Computed values

DFT-PBEsol run on Ga₆ScY₂ (P3̄1m, trigonal), neutral Ga on the Sc site (Ga_{Sc}), supercell of 54 atoms finished: avg. 1NN radial relaxation around the defect (+ outward, − inward) = -0.055 Å, displacement d_max of the most displaced host atom = 0.303 Å
DFT-PBEsol run on Mo₃V (Immm, orthorhombic), (010) surface plane, 6.5-Å-thick slab finished: specific surface energy = 3.27 J/m²
DFT (LDA) run on CrF₈Mn₂Sr (Cmmm, orthorhombic) (remark: not the ground state; doubtful) finished: reciprocal of the direction-averaged inverse hole effective mass = 2.986 m_e
DFT-PBEsol run on In₃Sr₂ (C2/m, monoclinic) finished: lattice constant a = 10.99 Å, cell parameter along the b axis = 11.03 Å, unit cell dimension c = 5.172 Å